Simulation summary

DFT (r2SCAN) gives BaCr₂Ga₂O₇ (No. 15) a magnetic moment per atom of 0.5 Bohr magnetons per atom.

DFT (r2SCAN) gives Zr2WMo3N6 (P3m1) an atomic volume of 11 Å³ per atom.

DFT (r2SCAN) gives NbWO₅ (No. 107) an atomic volume of 18 Å³ per atom.

DFT (PBEsol) gives a 2D form of Zr₃S₂Se₄ (remark: doubtful) an electron affinity χ of 5.2 eV.